DFT results

Compound, Symmetry, Case, Functional, Remark, Result, experiment
SnPb₃O₆, R3, -, GGA-PBEsol, doubtful: the cell and its end members may not have kept one structure, excess enthalpy over a mechanical mixture of R3̄ Pb₂O₃ and R3̄ Sn₂O₃ 121.6 meV/atom, -
Mg₂CdZnSe₂S₂, C2, -, r²SCAN-L, -, atomic volume 24.0 Å3/atom, -
Y₃TaSe₇, Cmcm, -, GGA-PBEsol, doubtful, conduction-band effective mass 0.46 mₑ, -
V₂CAs₂, C2/m, -, DFT-LDA, -, atomic volume 14.1 Å3/atom, -
In2Ga3BSb6, Pmm2, -, GGA-PBEsol, -, lowest ω_opt(Γ) (< 0 if imaginary) 29.11 cm⁻¹, -
MgBeHg₂S₄, I4̄2m, -, r²SCAN, -, lowest ω_opt(Γ) (< 0 if imaginary) 41.25 cm⁻¹, -
Cs₂ZnF₅, P4/mmm, under biaxial strain of -2% in the (001) plane, MACE-MPA-0 (machine-learned potential), without LO-TO splitting, highest phonon wavenumber at q = 0 (without LO–TO splitting) 454 cm⁻¹, -
Y₄TeSe₃At₄, Cm, -, rVV10, -, bulk modulus B 25 GPa, -
Na₂MoF₅, P4/mmm, -, GGA-PBEsol, not the ground state, ΔHf -2.28 eV atom⁻¹, -
Be₆S₅O, P31m, under biaxial strain of +1.6% in the (0001) plane, HSE, -, calculated band-gap energy 4.56 eV, -
Ta₄AlW₅, P4/mmm, under biaxial strain of -1% in the (001) plane, GGA-PBEsol, -, atomic volume 16.1 Å3/atom, -
MgZnSeS, I4₁md, -, PET-MAD-S 1.6 (machine-learned potential), -, lowest ω_opt(Γ) (< 0 if imaginary) -70.97 cm⁻¹, -
ZrSi2-type HfGe₂, -, "(001) biaxial strain, ε∥ = +1.5%, ε⊥ = 0", r²SCAN, -, mean nearest-neighbor separation 2.690 angstrom; shortest center-to-vertex distance in the Hf coordination polyhedron 2.784 angstrom; maximum first-shell Hf–neighbour separation r_max 3.181 angstrom, -
chalcopyrite ZnSiP₂, I4̄2d, -, HSE03, -, calculated lowest direct band-gap energy E_dir 1.841 eV, "smallest direct gap = 3.03 eV (80 K, thermoreflection)"
Cu3Au-type TiIr₃, -, under biaxial strain of -1% in the (111) plane, GGA-PBEsol, without LO-TO splitting, highest phonon wavenumber at q = 0 (without LO–TO splitting) 234 cm⁻¹, -
Zn₂GaNO₂, Cmc2₁, -, PBE0, -, calculated lowest direct band-gap energy E_dir 3.305 eV, -